Formula; Case; Method; Remark; Result
an isolated pair of neutral K and Ir atoms; lowest electronic state found, spin-unrestricted; scalar-relativistic r2SCAN; -; "Nα − Nβ at R = 0.7 Å 0.00; Nα − Nβ at R = 0.8 Å 0.00; Nα − Nβ at R = 0.9 Å 0.00; Nα − Nβ at R = 1 Å 0.00; Nα − Nβ at R = 1.1 Å 0.00; Nα − Nβ at R = 1.2 Å 0.00"
isolated Ni⁰–In⁰ atom pair; spin treatment: unrestricted, state: lowest found; scalar-relativistic PBE0; unlike r2SCAN's; "Nα − Nβ at R = 0.35 Å 1; Nα − Nβ at R = 0.5 Å 1"
an isolated pair of neutral He and B atoms; lowest electronic state found, spin-unrestricted; scalar-relativistic LDA; unlike r2SCAN's; "Nα − Nβ at R = 0.3 Å 1; Nα − Nβ at R = 0.35 Å 1; Nα − Nβ at R = 0.9 Å 1"
isolated V⁰–Tl⁰ atom pair; spin treatment: unrestricted, state: lowest found; scalar-relativistic r2SCAN; spin-contaminated, so the true ground state's may differ; "Nα − Nβ at R = 1.4 Å 4; Nα − Nβ at R = 1.5 Å 4; Nα − Nβ at R = 1.6 Å 4"